## YCo<sub>2</sub>AsN (space group Cmcm, orthorhombic)
r2SCAN meta-GGA results
bulk modulus B<sub>0</sub>: 159 GPa

## Li2Ta4O11 (space group R-3c)
r2SCAN meta-GGA results
bulk modulus B<sub>0</sub>: 170 GPa